Simulation summary

Task: estimate the r²SCAN result for HgTl2SiSe4 [I-42m] (at a pressure of 1 GPa).
Answer: cell volume per atom 27 Å³/atom

Experiment gives PtMgSb (F-43m) a = 6.263 Å (filled zincblende type).
Task: estimate the r²SCAN result for half-Heusler PtMgSb [F-43m].
Answer: lattice constant a 6.293 Å, crystallographic density Dx 9.091 g/cm3, average nearest-neighbor distance 2.725 Å, smallest first-neighbour distance of antimony 2.725 Å and maximum first-shell Sb–neighbour separation r_max 2.725 Å

Q: What does PBEsol give for Ti2MoAlN2 [Imm2] (remark: without LO-TO splitting)?
A: The highest optical phonon frequency at Γ is 675 cm⁻¹.

Task: estimate the PBEsol result for Pd2RbCs3Se4 [C2].
Answer: formation enthalpy -0.9 eV per atom